DFT results

r²SCAN+U gives the (211) surface of Nd3Fe5O12 (Ia-3d) (remark: may be polar) a surface energy γ of 1.55 J m⁻².
DFT-r2SCAN gives Na₃CuI₄ (Pmn2₁) a crystal density of 3.37 g/cm^3, a decomposition energy ΔE_d (compound minus competing phases) of 83 meV atom⁻¹ and a cohesion energy of 2.60 eV atom⁻¹.
r²SCAN+U predicts that Mn₇V₅O₁₆ (P1̄) has a bulk elastic modulus of 159 GPa.
DFT-r2SCAN predicts that ScAuIn (P-62m) has an enthalpy of formation of -0.74 eV atom⁻¹.